Relaxed structures from a DFT study of O on P's site at the P core of the 30° Shockley partial in InP (F-43m)

They can include metastable forms and reference structures, such as a clean host or a free molecule. Learned potentials proposed many of the starting structures, and made any amorphous part.

The defect in the dipole's cell (In288OP287, charge +1), relaxed in r2SCAN:
576
Lattice="22.3452 -20.4671 0.9988 21.172 20.4671 -0.9253 0 0 16.707" pbc="T T T"
P 13.007 9.788 -0.406
In 27.561 7.242 -0.256
P 27.543 9.811 -0.257
In 15.435 10.632 -0.275
In 29.942 10.698 -0.34
P 17.885 6.369 -0.227
P 25.154 6.385 -0.196
In 20.306 7.216 -0.192
P 20.281 9.773 -0.206
In 22.694 10.621 -0.202
P 15.468 13.193 -0.248
P 22.698 13.179 -0.161
In 17.892 14.044 -0.171
In 25.101 14.027 -0.196
In 25.222 3.826 -0.136
P 17.972 16.602 -0.076
P 25.142 16.583 -0.11
In 20.396 17.469 -0.054
In 15.833 0.398 0.032
In 22.938 0.415 0.022
P 13.475 -0.544 0.134
In 27.994 -2.98 0.233
In 13.35 -3.108 0.298
P 30.53 -7.23 0.391
P 32.977 -3.74 0.368
In 11.164 -6.294 0.487
In 32.95 -6.32 0.483
O 11.17 -4.003 0.469
P 8.776 -7.194 0.622
In 6.353 -3.023 0.748
In 35.419 -2.924 0.849
P 6.412 -0.462 0.879
In 4.074 0.466 0.998
P 42.968 -0.44 1.103
In 40.571 0.425 1.169
P 4.418 2.998 1.246
P 35.621 -0.39 1.281
In 6.874 3.811 1.304
P 6.928 6.37 1.421
In 35.924 3.896 1.518
P 10.028 -0.721 1.617
P 35.964 6.452 1.557
In 9.361 7.203 1.617
P 11.89 2.907 1.72
P 33.521 3.133 1.689
In 31.145 7.298 1.7
P 31.127 9.853 1.732
In 11.796 10.674 1.664
In 14.301 3.82 1.847
P 14.243 6.375 1.763
P 28.764 6.394 1.826
P 16.653 9.782 1.824
In 26.312 10.619 1.838
In 28.826 3.829 1.886
P 21.522 6.372 1.903
In 16.668 7.225 1.851
In 23.935 7.218 1.892
P 23.905 9.776 1.882
In 19.073 10.631 1.881
P 19.093 13.189 1.92
P 26.301 13.176 1.877
In 21.506 14.042 1.937
P 31.263 -0.452 1.977
P 19.175 2.968 1.953
P 26.426 2.971 1.956
In 21.592 3.817 1.967
P 21.576 16.6 2.031
In 23.985 17.466 2.005
P 24.171 -0.442 2.107
In 19.337 0.42 2.13
In 26.574 0.415 2.069
P 16.926 -0.431 2.185
In 12.262 0.407 2.152
P 19.533 -17.482 2.299
In 21.939 -16.62 2.251
P 22.007 -14.062 2.336
In 24.422 -13.213 2.342
In 21.995 -6.394 2.337
P 21.915 -3.839 2.259
In 10.059 -3.185 2.348
In 17.031 -2.98 2.262
In 24.334 -2.994 2.268
In 33.508 0.664 2.331
In 17.2 -13.193 2.398
P 24.446 -10.654 2.372
P 17.201 -10.636 2.427
In 19.612 -9.796 2.376
In 26.868 -9.81 2.416
P 26.857 -7.251 2.384
P 19.581 -7.238 2.357
P 14.599 -3.864 2.378
P 29.231 -3.839 2.355
In 31.652 -2.95 2.393
In 12.348 -9.755 2.534
In 14.757 -6.417 2.451
In 29.279 -6.396 2.459
P 31.729 -10.689 2.561
P 12.322 -7.165 2.569
P 34.165 -7.219 2.6
In 7.52 -6.45 2.725
P 7.631 -3.905 2.741
In 36.599 -6.396 2.828
In 7.836 0.388 2.819
P 36.662 -3.837 2.92
In 39.11 -3.005 3.019
P 2.983 -0.442 3.102
P 39.372 -0.455 3.239
In 0.59 0.436 3.163
In 36.98 0.379 3.351
P 8.152 2.896 3.373
P 37.097 2.967 3.57
In 10.597 3.722 3.75
P 10.587 6.303 3.727
In 34.762 7.3 3.652
In 32.378 3.992 3.803
P 32.341 6.525 3.792
In 13.003 7.213 3.834
P 13.007 9.785 3.772
In 29.917 10.651 3.839
In 27.553 7.23 3.917
P 27.52 9.788 3.92
In 15.432 10.638 3.902
P 15.457 13.201 3.929
P 15.526 2.971 3.973
P 30.034 2.971 3.961
In 17.955 3.819 4.028
In 25.214 3.817 4.036
P 17.888 6.374 3.951
P 25.148 6.375 3.978
In 20.309 7.222 3.986
P 20.288 9.78 3.969
In 22.702 10.631 3.974
P 22.718 13.192 4.013
In 17.882 14.044 4.011
In 25.125 14.048 3.981
P 25.227 16.61 4.049
In 30.121 0.389 4.105
P 22.809 2.966 4.062
P 17.951 16.602 4.115
In 20.372 17.465 4.129
P 27.73 -0.451 4.195
P 20.57 -0.44 4.203
In 15.661 0.431 4.245
In 22.969 0.414 4.186
P 23.136 -17.475 4.337
In 25.556 -16.615 4.341
P 18.265 -3.838 4.348
In 20.685 -2.992 4.33
In 18.318 -16.627 4.396
P 25.631 -14.059 4.434
In 20.796 -13.21 4.43
P 23.205 -7.244 4.434
In 18.373 -6.392 4.444
P 25.557 -3.848 4.375
In 27.98 -2.994 4.417
P 13.222 -0.439 4.378
P 18.387 -14.063 4.474
In 28.057 -13.216 4.498
P 28.094 -10.654 4.516
P 20.812 -10.649 4.463
In 15.995 -9.801 4.524
In 23.228 -9.802 4.456
P 15.969 -7.247 4.521
In 25.627 -6.404 4.46
P 32.992 -3.728 4.543
In 13.475 -2.985 4.498
P 13.578 -10.609 4.594
In 30.52 -9.797 4.629
P 30.534 -7.224 4.567
P 11.069 -3.795 4.633
In 11.109 -6.377 4.691
In 32.954 -6.311 4.659
P 8.728 -7.263 4.8
In 6.478 -3.009 4.893
In 35.46 -2.965 5.021
P 6.745 -0.451 5.007
In 4.295 0.424 5.138
In 33.594 0.658 5.13
P 42.887 -0.443 5.293
In 40.495 0.43 5.373
P 4.454 2.977 5.411
P 35.841 -0.465 5.485
In 6.892 3.806 5.457
P 6.939 6.369 5.58
In 35.948 3.91 5.672
P 35.966 6.465 5.73
In 9.366 7.206 5.784
In 11.797 10.677 5.839
P 11.846 2.889 5.928
P 33.563 3.111 5.86
P 14.232 6.363 5.946
In 31.135 7.292 5.902
P 31.125 9.837 5.914
In 14.278 3.802 6.036
In 28.811 3.826 6.029
P 28.753 6.387 6
In 16.66 7.22 6.027
P 16.651 9.78 5.997
In 26.306 10.613 6.017
P 19.19 2.976 6.128
P 26.414 2.966 6.129
In 21.603 3.82 6.143
P 21.525 6.374 6.078
In 23.937 7.216 6.066
P 23.9 9.773 6.06
In 19.073 10.628 6.055
P 19.099 13.187 6.092
P 26.297 13.169 6.06
In 21.512 14.044 6.107
P 31.469 -0.38 6.179
P 21.595 16.603 6.191
In 24.007 17.475 6.154
P 16.969 -0.435 6.283
P 24.141 -0.449 6.299
In 19.365 0.428 6.269
In 26.534 0.411 6.27
In 21.924 -16.616 6.43
P 21.901 -3.839 6.434
In 24.322 -2.999 6.444
P 19.514 -17.478 6.477
P 22 -14.057 6.514
In 24.414 -13.201 6.519
P 24.445 -10.643 6.548
P 19.574 -7.234 6.538
In 21.989 -6.394 6.517
P 14.709 -3.859 6.542
P 29.256 -3.815 6.529
In 17.101 -2.985 6.453
In 17.203 -13.188 6.574
P 17.197 -10.632 6.609
In 19.607 -9.791 6.554
In 26.87 -9.8 6.595
P 26.865 -7.239 6.56
In 14.757 -6.414 6.609
In 29.29 -6.378 6.635
In 31.68 -2.905 6.568
In 12.104 0.412 6.57
P 31.731 -10.688 6.734
In 12.37 -9.829 6.705
P 12.36 -7.278 6.707
P 34.163 -7.217 6.776
In 7.522 -6.464 6.91
In 9.923 -3.101 6.899
In 36.597 -6.398 7.018
P 7.536 -3.916 6.998
P 36.652 -3.841 7.129
In 39.092 -2.989 7.211
P 3.013 -0.43 7.192
In 7.688 0.449 7.238
In 0.614 0.435 7.28
P 39.311 -0.435 7.464
In 36.917 0.465 7.606
P 8.096 2.964 7.58
P 9.937 -0.632 7.742
P 37.093 3.026 7.761
In 34.758 7.28 7.842
In 10.563 3.751 7.942
P 10.578 6.326 7.907
P 13.009 9.794 7.948
In 32.362 3.901 7.953
P 32.35 6.457 7.961
In 12.999 7.223 8.011
In 29.904 10.633 8.013
P 15.558 2.979 8.144
P 29.996 2.998 8.128
P 17.896 6.39 8.127
In 27.546 7.212 8.097
P 20.285 9.783 8.147
P 27.511 9.77 8.097
In 15.438 10.636 8.079
P 15.471 13.197 8.105
In 30.175 0.45 8.21
P 22.809 2.965 8.244
In 17.972 3.841 8.198
In 25.217 3.814 8.218
P 25.14 6.37 8.158
In 20.315 7.228 8.162
In 22.697 10.627 8.151
P 22.701 13.184 8.192
In 17.895 14.047 8.183
In 25.105 14.031 8.157
P 25.146 16.587 8.243
P 27.779 -0.437 8.342
P 17.982 16.605 8.278
In 20.41 17.469 8.303
P 20.532 -0.434 8.392
In 15.864 0.449 8.387
In 22.939 0.412 8.376
P 23.143 -17.476 8.501
In 25.564 -16.616 8.498
P 25.562 -3.84 8.549
In 20.7 -2.985 8.521
P 13.527 -0.476 8.492
In 18.328 -16.616 8.584
P 25.635 -14.06 8.598
In 20.797 -13.204 8.611
P 20.812 -10.644 8.64
In 23.229 -9.798 8.635
P 23.21 -7.24 8.61
In 18.363 -6.39 8.627
In 25.631 -6.397 8.636
P 18.29 -3.833 8.557
In 13.547 -3.028 8.649
In 27.987 -2.982 8.586
P 18.388 -14.054 8.655
In 28.063 -13.226 8.664
P 28.094 -10.661 8.689
In 15.983 -9.798 8.706
P 15.954 -7.239 8.7
P 30.53 -7.228 8.744
P 32.977 -3.738 8.721
P 13.571 -10.627 8.802
In 30.519 -9.801 8.803
In 11.169 -6.566 8.84
In 32.95 -6.319 8.837
P 11.226 -4.048 8.848
P 8.736 -7.291 8.975
In 6.357 -3.004 9.097
In 35.419 -2.922 9.202
P 6.4 -0.444 9.232
In 4.064 0.468 9.352
P 42.97 -0.439 9.458
In 40.572 0.425 9.523
P 35.621 -0.388 9.634
P 4.411 3.002 9.599
In 6.859 3.835 9.658
P 6.925 6.388 9.774
In 35.922 3.901 9.879
P 35.958 6.459 9.926
P 9.984 -0.641 9.987
P 33.519 3.134 10.045
In 9.361 7.209 9.97
In 11.797 10.677 10.018
P 11.896 2.926 10.07
P 14.247 6.387 10.117
In 31.142 7.28 10.056
P 31.128 9.828 10.084
In 14.306 3.833 10.197
In 28.824 3.82 10.242
P 28.759 6.382 10.18
In 16.672 7.233 10.206
In 23.935 7.219 10.247
P 16.657 9.789 10.178
P 23.902 9.776 10.236
In 19.077 10.635 10.235
In 26.308 10.619 10.191
P 26.305 13.177 10.23
P 31.263 -0.451 10.332
P 19.182 2.976 10.307
P 26.423 2.966 10.311
In 21.597 3.821 10.322
P 21.523 6.375 10.257
P 19.097 13.194 10.275
In 21.511 14.046 10.291
In 26.572 0.411 10.424
P 21.594 16.603 10.391
In 24.01 17.466 10.371
P 16.947 -0.427 10.535
P 24.17 -0.445 10.463
In 12.248 0.419 10.489
In 19.349 0.428 10.486
In 21.939 -16.62 10.604
P 21.911 -3.837 10.622
In 24.332 -2.996 10.625
P 19.532 -17.481 10.652
P 22.006 -14.061 10.688
In 24.423 -13.212 10.694
P 24.445 -10.653 10.724
In 19.606 -9.793 10.732
P 26.855 -7.251 10.736
P 19.578 -7.236 10.713
In 21.993 -6.393 10.693
P 29.228 -3.838 10.707
In 17.103 -2.978 10.651
In 31.65 -2.949 10.746
In 33.508 0.665 10.687
In 17.195 -13.191 10.755
P 17.195 -10.634 10.785
In 26.867 -9.811 10.77
In 14.753 -6.408 10.799
In 29.278 -6.396 10.812
P 14.709 -3.851 10.757
P 31.73 -10.684 10.915
In 12.37 -9.824 10.922
In 9.963 -3.1 10.851
P 12.357 -7.271 10.958
P 34.166 -7.216 10.953
In 7.53 -6.447 11.068
P 7.572 -3.895 11.136
In 36.601 -6.395 11.181
In 7.835 0.431 11.157
P 36.665 -3.835 11.272
In 39.113 -3.005 11.371
P 2.985 -0.441 11.462
In 0.592 0.434 11.519
P 39.373 -0.455 11.593
In 36.981 0.379 11.705
P 8.138 2.927 11.729
P 37.098 2.967 11.926
In 34.762 7.302 12.034
In 10.591 3.728 12.094
P 10.587 6.309 12.082
P 13.008 9.787 12.127
In 32.378 3.993 12.162
P 32.341 6.526 12.153
In 13.003 7.215 12.188
In 29.918 10.649 12.178
P 15.525 2.971 12.323
P 30.034 2.971 12.319
P 17.888 6.374 12.306
P 25.148 6.375 12.332
In 20.309 7.223 12.341
In 27.553 7.23 12.269
P 20.289 9.781 12.325
P 27.52 9.788 12.271
In 15.433 10.639 12.257
In 22.704 10.632 12.329
P 15.458 13.202 12.283
In 25.128 14.05 12.331
P 22.81 2.966 12.418
In 17.955 3.819 12.38
In 25.214 3.818 12.391
P 22.721 13.193 12.369
In 17.883 14.044 12.365
P 25.244 16.612 12.435
In 22.971 0.415 12.542
In 30.121 0.389 12.461
P 17.953 16.602 12.468
In 20.374 17.464 12.481
P 27.73 -0.451 12.551
P 20.573 -0.441 12.562
In 15.661 0.429 12.58
P 23.136 -17.475 12.691
In 25.555 -16.614 12.696
P 25.558 -3.848 12.731
In 20.697 -2.992 12.708
P 13.223 -0.444 12.709
In 18.319 -16.628 12.75
P 18.388 -14.063 12.828
P 25.631 -14.058 12.788
In 20.797 -13.21 12.783
P 20.812 -10.649 12.816
In 23.228 -9.802 12.81
P 23.206 -7.244 12.788
In 18.377 -6.393 12.805
In 25.628 -6.404 12.815
P 18.281 -3.839 12.753
In 13.481 -2.991 12.815
In 27.98 -2.994 12.772
In 28.057 -13.215 12.858
P 28.093 -10.652 12.871
In 15.995 -9.799 12.885
P 15.971 -7.245 12.872
P 30.534 -7.223 12.92
P 32.991 -3.727 12.895
P 13.579 -10.608 13.009
In 30.52 -9.796 12.983
In 11.111 -6.373 13.008
In 32.954 -6.311 13.012
P 8.732 -7.264 13.146
P 11.076 -3.79 13.092
In 6.499 -3.007 13.289
In 35.46 -2.966 13.373
P 6.754 -0.449 13.352
In 4.301 0.423 13.496
In 33.594 0.657 13.486
P 42.889 -0.443 13.649
In 40.497 0.429 13.727
P 35.841 -0.467 13.837
P 4.454 2.976 13.767
In 6.893 3.802 13.823
P 6.938 6.365 13.942
In 35.951 3.904 14.031
P 35.973 6.459 14.098
In 9.365 7.205 14.139
P 33.565 3.11 14.217
In 11.796 10.676 14.193
P 11.84 2.88 14.277
P 14.229 6.354 14.299
In 31.139 7.31 14.258
P 31.125 9.862 14.267
In 14.273 3.792 14.386
In 28.814 3.836 14.385
P 21.524 6.372 14.433
P 28.758 6.4 14.354
In 16.657 7.214 14.38
In 23.937 7.216 14.421
P 16.649 9.775 14.351
P 23.904 9.773 14.415
In 19.071 10.625 14.41
In 26.311 10.612 14.37
P 19.097 13.184 14.446
P 26.295 13.168 14.413
P 31.47 -0.379 14.535
P 19.183 2.969 14.482
P 26.417 2.972 14.484
In 21.598 3.817 14.499
In 21.51 14.043 14.461
P 21.588 16.601 14.549
In 23.997 17.475 14.513
P 16.954 -0.443 14.631
In 19.356 0.42 14.622
In 26.537 0.416 14.625
P 24.144 -0.446 14.655
P 19.516 -17.479 14.83
In 21.925 -16.617 14.784
P 21.913 -3.84 14.803
In 17.054 -2.988 14.833
In 24.331 -2.997 14.805
P 22.002 -14.058 14.867
In 17.207 -13.189 14.93
In 24.416 -13.202 14.874
P 24.447 -10.644 14.901
In 19.613 -9.794 14.91
P 19.58 -7.238 14.896
P 26.867 -7.24 14.914
In 21.994 -6.395 14.874
P 14.628 -3.862 14.921
P 29.258 -3.815 14.882
In 31.682 -2.905 14.922
In 12.115 0.401 14.895
P 17.203 -10.633 14.965
In 26.871 -9.801 14.951
In 14.765 -6.412 14.954
In 29.291 -6.378 14.989
P 31.73 -10.688 15.089
In 12.35 -9.755 15.095
P 12.332 -7.166 15.099
P 34.162 -7.218 15.13
In 7.515 -6.473 15.251
In 36.596 -6.399 15.371
P 7.609 -3.93 15.401
In 10.03 -3.181 15.39
P 36.65 -3.842 15.481
P 3.017 -0.431 15.549
In 39.09 -2.991 15.561
In 0.616 0.435 15.635
In 7.704 0.402 15.584
P 39.313 -0.438 15.817
P 8.11 2.925 15.934
In 36.919 0.459 15.959
P 9.974 -0.701 16.09
P 37.098 3.017 16.115
In 34.755 7.297 16.195
In 10.566 3.743 16.295
In 32.364 3.908 16.307
P 10.577 6.318 16.261
P 32.351 6.467 16.315
In 12.998 7.217 16.364
P 15.531 2.938 16.498
P 29.998 3.005 16.482
In 30.177 0.454 16.564
P 22.813 2.97 16.598
In 17.951 3.815 16.552
P 20.528 -0.433 16.746
P 27.782 -0.434 16.696
P 23.144 -17.476 16.856
In 18.331 -16.618 16.937
In 25.566 -16.618 16.853
P 18.272 -3.837 16.912
P 25.571 -3.839 16.905
In 20.689 -2.984 16.876
P 18.393 -14.057 17.008
P 25.635 -14.062 16.954
In 20.801 -13.207 16.964
In 28.064 -13.23 17.024
P 28.094 -10.664 17.045
P 20.819 -10.647 16.994
In 23.233 -9.8 16.989
P 23.215 -7.242 16.965
In 18.364 -6.395 16.981
In 25.635 -6.396 16.99
In 15.99 -9.794 17.058
P 15.952 -7.236 17.053
P 13.57 -10.602 17.156
In 30.519 -9.803 17.158
